| Formula | Space group | Functional | Remark | Enthalpy of mixing ΔH_mix from the Pmm2 end members U4B3C5 and Ce4B3C5 [meV per atom] |
|---|---|---|---|---|
| U2Ce2B3C5 | No. 25 | optB86b-vdW | doubtful: it includes the strain energy of another functional's geometry | 5.177 |